First-principles data

1. monoclinic CoHfNi3Si4Zr (P2, No. 3): DFT-r2SCAN mean distance from Hf to its 16 nearest neighbours 2.964 Å, mean distance from Zr to its 16 nearest neighbours 2.965 Å
2. HfCoNiSi2 (C2/m): DFT-r2SCAN mean distance from Hf to its 16 nearest neighbours 2.946 Å